CuCaP (space group P63/mmc), Si_P defect, substitution level 1/8; DFT-PBEsol; energy of substitution: 1.4 eV
Ga3PAsSb (space group P3m1), Sn_Sb defect, substitution level 1/4; PBE+D3(BJ) (remark: doubtful: it includes the strain energy of another functional's geometry); energy of substitution: 0.5 eV
ordered WS1.25Se0.75 (space group P3m1), Nb_W defect (site 4 of 4), substitution level 1/12; PBE+D3(BJ); energy of substitution: -0.7 eV
ScBaGeH (space group P-6m2), Sr_Ba defect, substitution level 1/8; MACE-MPA-0 (machine-learned potential); energy of substitution: 0.0 eV